First-principles data

Crystal & Space group & Theory & Remark & Highest optical phonon frequency at Γ [1/cm] \\
\hline
Y2CoIn8 & P4/mmm & r2SCAN & without LO-TO splitting & 194 \\
AgLaBaS$_{3}$ & Pnma, orthorhombic & r2SCAN+rVV10 & without LO-TO splitting & 278 \\